{"formula": "ThRh4B4(001)", "sg": "P42/nmc, No. 137", "xc": "DFT (r2SCAN)", "adsorption energy of intact CH4 (r²SCAN) [eV]": -0.24}
{"formula": "YCuSb2(112)", "sg": "P4/nmm, No. 129", "xc": "DFT (r2SCAN)", "adsorption energy of intact CH4 (r²SCAN) [eV]": -0.24}
{"formula": "CuGa2AsS2", "sg": "I-4m2", "case": "(001) surface", "xc": "DFT (r2SCAN)", "adsorption energy of intact CH4 (r²SCAN) [eV]": -0.07}
{"formula": "Sc3MgAl(010)", "sg": "Cmcm, No. 63", "xc": "DFT (r2SCAN)", "adsorption energy of intact CH4 (r²SCAN) [eV]": -0.12}
{"formula": "SmPd3S4(211)", "sg": "Pm-3n, No. 223", "xc": "DFT (r2SCAN)", "adsorption energy of intact CH4 (r²SCAN) [eV]": -0.29}
{"formula": "YbZn2(011)", "sg": "Imma, No. 74", "xc": "DFT (r2SCAN)", "adsorption energy of intact CH4 (r²SCAN) [eV]": -0.21}
{"formula": "YPtZn(011)", "sg": "Pnma, No. 62", "xc": "DFT (r2SCAN)", "adsorption energy of intact CH4 (r²SCAN) [eV]": -0.22}
{"formula": "Y2Pt(210)", "sg": "Pnma, No. 62", "xc": "DFT (r2SCAN)", "adsorption energy of intact CH4 (r²SCAN) [eV]": -0.24}